Computed values

When Ga2PdPtV2 [P-6m2] is calculated with RPA@r²SCAN (remark: not the ground state; doubtful), the formation energy from the elements is -0.48 eV per atom. We ran WC on Pd3Cu3Sn2 [Pmmm] (remark: doubtful: it includes the strain energy of another functional's geometry) and found that its formation energy from the elements is -0.26 eV per atom. We ran HSE06 on Ba2GeTe3 [P-3m1] and found that its formation energy from the elements is -1.28 eV per atom. We ran PBEsol on InSr [Pm-3m] and found that its formation energy from the elements is -0.45 eV per atom. When InSnBi [Pnma] is calculated with MACE-MPA-0 (machine-learned potential), the formation energy from the elements is 0.04 eV per atom. We ran PET-OMat-S (machine-learned potential) on HgPb4Se2Te3 [I4mm] and found that its formation energy from the elements is -0.36 eV per atom. We ran vdW-DF-cx on La5P4Sb [C2/m] (remark: doubtful: it includes the strain energy of another functional's geometry) and found that its formation energy from the elements is -1.51 eV per atom. When Al4CoCu2 [P4/mmm] is calculated with MACE-MPA-0 (machine-learned potential), the formation energy from the elements is -0.28 eV per atom. We ran r2SCAN on MgHg2Te3 [Imm2] and found that its formation energy from the elements is -0.47 eV per atom. When MnAcTeO6 [P-31m] is calculated with PBEsol (remark: not the ground state), the formation energy from the elements is -1.95 eV per atom. When CaBi2SnO6 [P-6m2] is calculated with HSE06, the formation energy from the elements is -1.51 eV per atom. We ran MACE-MPA-0 (machine-learned potential) on Ga6InN5As2 [R3m] and found that its formation energy from the elements is -0.23 eV per atom. We ran vdW-DF3-opt2 on Bi3Ba2Au8P [Pm] (remark: doubtful: it includes the strain energy of another functional's geometry) and found that its formation energy from the elements is -0.26 eV per atom. We ran r²SCAN+rVV10 on BiPbAsSe5 [P-1] (remark: doubtful: it includes the strain energy of another functional's geometry) and found that its formation energy from the elements is -0.27 eV per atom. When RuNi3Cu3Al [R3m] is calculated with r2SCAN, the formation energy from the elements is 0.00 eV per atom. When Hf2CS MAX phase is calculated with PET-MAD-S 1.6 (machine-learned potential), the formation energy from the elements is -1.53 eV per atom. We ran vdW-DF3-opt2 on AuRhMg4 [Cmmm] and found that its formation energy from the elements is -0.39 eV per atom. When TaHfSe4 [P-3m1] is calculated with HSE06+D3(BJ) (remark: doubtful: it includes the strain energy of another functional's geometry), the formation energy from the elements is -1.17 eV per atom. When HgZn3S2Te2 [R3m] is calculated with MACE-MPA-0 (machine-learned potential), the formation energy from the elements is -0.45 eV per atom. We ran HSE06 on NbSrAsO2 [P4/mmm] (remark: doubtful: it includes the strain energy of another functional's geometry) and found that its formation energy from the elements is -1.92 eV per atom. When Ru4Zr2HfGe2Si2 [Immm] is calculated with optB88-vdW (remark: doubtful: it includes the strain energy of another functional's geometry), the formation energy from the elements is -0.62 eV per atom. We ran r²SCAN+D3(BJ) on Sc4S2TeSeCl4 [Cm] and found that its formation energy from the elements is -2.14 eV per atom. When Ga3InN4 [R3m] is calculated with AM05, the formation energy from the elements is -0.47 eV per atom. We ran MACE-MPA-0 (machine-learned potential) on ZrRu3N4 [Cmmm] and found that its formation energy from the elements is 0.07 eV per atom.